{"compound": "NiSi", "space_group": "Pnma", "system": "structure type MnP, lattice parameters b < a < c, [011] tensile test under uniaxial stress conditions", "method": "DFT (r2SCAN)", "remark": "the structure may change to another form before the highest stress", "d(Ni–Ni) (most elongated Ni–Ni bond, tensile strain ε = 8.8%) [angstrom]": 3.116, "d(Ni–Ni) (most elongated Ni–Ni bond, tensile strain ε = 9.4%) [angstrom]": 3.158, "d(Ni–Ni) (most elongated Ni–Ni bond, tensile strain ε = 10%) [angstrom]": 3.196, "d(Ni–Ni) (most elongated Ni–Ni bond, tensile strain ε = 11.2%) [angstrom]": 3.270, "d(Ni–Ni) (most elongated Ni–Ni bond, tensile strain ε = 11.9%) [angstrom]": 3.304, "d(Ni–Ni) (most elongated Ni–Ni bond, tensile strain ε = 12.5%) [angstrom]": 3.334}
{"compound": "NiAl", "space_group": "Pm-3m", "system": "uniaxial tension along [100] superimposed on a constant hydrostatic pressure of 4 GPa, other stress components relaxed, stress and strain relative to the hydrostatic state", "method": "DFT (r2SCAN)", "remark": "past the first instability in r2SCAN", "d(Ni–Ni) (most elongated Ni–Ni bond, tensile strain ε = 70%) [angstrom]": 4.828}